Compound, Space group, System, Method, Remark, Result, experiment
YBa₂RbTe₄, Cmmm, -, hybrid DFT (HSE06), -, computed least direct gap 2.15 eV; computed band gap with spin-orbit coupling 1.88 eV, -
InCdNaI₃Br, Pnma, -, hybrid DFT (HSE06), -, computed band gap 2.7 eV, -
Mg₂Na₂OS₂, I4/mmm, -, r2SCAN+rVV10, -, formation energy -1.9 eV per atom, -
Hf₃InRb₄SbO₁₂, P3m1, -, G0W0 with spin-orbit coupling, -, computed band gap 5.4 eV, -
Al₆MgSi₄C₉, P2₁/c, -, HSEsol, -, formation energy -0.2 eV per atom, -
GaMgI₃, Pnma, "neutral gallium vacancy defect (Vac_Ga), under gallium-rich conditions", DFT (r2SCAN), -, formation energy 0.7 eV, -
B₅AsP₄(110) surface, C222₁, -, r2SCAN+rVV10, -, surface energy 2.3 J/m², -
AlSr₃N₃, P2₁/c, -, hybrid DFT (HSE06), -, computed band gap 2.9 eV, -
Hf₂BBi₂(0001) surface, P-3m1, -, DFT (r2SCAN), -, work function 4.7 eV, -
Co₂MgCa₂Na₂Si₂, I4mm, -, r2SCAN+rVV10, -, bulk modulus 25 GPa, -
ZnCdO₂(100) surface, Pna2₁, -, r2SCAN+rVV10, -, semilocal ionisation energy 5.88 eV; semilocal electron affinity 5.45 eV, -
SnScO₂(0001) surface, R-3m, -, DFT (r2SCAN), -, surface energy 0.4 J/m², -
GaBePSe, R3m, -, "derived from HSE06, and from the study of doping limits (r2SCAN+rVV10, against HSE06's band edges)", -, span between the two doping limits 1.85 eV, -
Mn₂YSi₂, I4/mmm, -, SCAN, -, computed band gap 0.0 eV, -
In₄SeS₄, Cm, start: r²SCAN, GW (G0W0 from r2SCAN), -, computed band gap 1.4 eV, -
Co2NiPt3, C2/m, -, DFT (r2SCAN), -, bulk modulus 215 GPa, -
Al₂TeO₆, P4₂/mnm, -, DD-RSH-CAM with spin-orbit coupling, -, computed band gap 6.1 eV, -
Zr₃Hf₄PbO₁₆(010) surface, P1, -, DFT (r2SCAN), may be polar, surface energy 1.4 J/m², -
BeMgP₄O₁₂, C222₁, -, DFT (r2SCAN), -, magnetic moment 0.0 μB per atom, -
Be₄GeSi₂BC₃N, R3m, -, hybrid DFT (HSE06), -, computed least direct gap 3.33 eV, -
Zn₂Cd₂PSeSBr, Pc, -, DFT (r2SCAN), -, magnetic moment 0.0 μB per atom, -
Ru₂LaB₂, Fddd, -, DFT (r2SCAN), -, computed band gap 0.0 eV, -
Tl2CS3, C2/c, (100) surface, r2SCAN+rVV10, -, ionization energy 5.1 eV, -
PtRuP8F24, C2, -, HSE06+D3, -, volume 17 Å³ per atom, -
sulvanite copper niobium sulfide(110) surface, P-43m, -, DFT (r2SCAN), -, surface energy 0.7 J/m², -
Ca2La3N4, C2/m, (31-2) surface, DFT (r2SCAN), -, surface energy 0.6 J/m², -
FeCoN₂, P-4m2, -, DFT (r2SCAN), -, computed band gap 0.0 eV, -
Zn₆HgO₇, P6₃, -, DD-RSH-CAM with spin-orbit coupling, -, computed band gap 2.6 eV, -
Zr₁₀Sc₇Li₄N₁₉, P3m1, -, DFT (r2SCAN), -, density 5.56 g/cm³; energy above competing phases 35 meV/atom; cohesive energy 6.42 eV/atom; states at Fermi level 0.17 per eV per atom, -
CaCdZn2F8, I-4, -, DFT (r2SCAN), -, formation energy -3.0 eV per atom, -
titania, C2/m, -, DFT (r2SCAN), -, computed least direct gap 3.49 eV, "TiO2 (anatase, I41/amd): smallest direct gap 3.5 eV"
TaTi₂B₆, P6/mmm, -, DFT (r2SCAN), -, bulk modulus 281 GPa, -